Simulation summary

Calculations on CaTcO3 (Pnma) with r²SCAN yield a G of 91 GPa and a modulus of elasticity of 236 GPa.